Calculations on (O₂)_i in amorphous In–Ga–Zn–O (In:Ga:Zn = 1:4:1) (site: beside a void, species at charge 0: triplet O₂, metal bonds: Zn at 2.44 Å for one O, none for the other O) with DFT-HSE06 (remark: a learned potential made the glass; not checked against measurements, and a related check on crystals missed; one site in one model) yield an effective correlation energy U of -0.59 eV.

With DFT-HSE06, we obtain for vacant O site near the boundary between non-crystalline Al₂O₃ and non-crystalline SiO₂ (3-coordinated site (all Al) in amorphous Al₂O₃, 4.4 Å away from interface 1) (remark: one site in one model; includes a wider rearrangement of the stack; this method missed its lab check) an effective correlation energy U (charge 0) of 2.02 eV.

With HSE06 (relaxed in HSE06), we obtain for the O₂ interstitial in melt-quenched amorphous InGaZnO₄ (quench rate: 270 K/ps) (void-adjacent site whose q = 0 configuration is triplet O₂ bound end-on to In, O–In = 2.52 Å, distal O not metal-bound) (remark: a learned potential made the glass; not checked against measurements, and a related check on crystals missed; one site in one model) an effective correlation energy U of 0.51 eV.

Calculations on interstitial O near the interface of amorphous HfO2 on amorphous In3GaZn2O8 (0.9 Å into the amorphous HfO2 from interface 1, bonded to 2 Hf + 1 O at charge +1, bonded to 1 Hf + 1 In + 1 Zn at charge -2) with DFT-r2SCAN (remark: one site in one model; the same calculation in HSE06 missed its lab check) yield an effective correlation energy U (charge +1) of 1.15 eV, an effective correlation energy U (charge 0) of 0.61 eV and an effective correlation energy U (charge -1) of -0.36 eV.